Calculated properties

[MACE-MPA-0 (machine-learned potential)] LaIr2Zn2 [I4/mmm]: formation energy per atom = -0.5 eV per atom
[r²SCAN] Sr3Cu2Fe2O5Se2 [I4/mmm]: formation energy per atom = -1.9 eV per atom
[MACE-MPA-0 (machine-learned potential)] BeAg2VSe4 [I-4]: formation energy per atom = -0.4 eV per atom
[LDA] La3Ru2NiSn3 [P-62m]: formation energy per atom = -0.6 eV per atom